We ran DFT (r2SCAN) on Ba3Ti3O8 in C2/m (element: H) and found that its calculated Eg (H-filled) is 0.00 eV.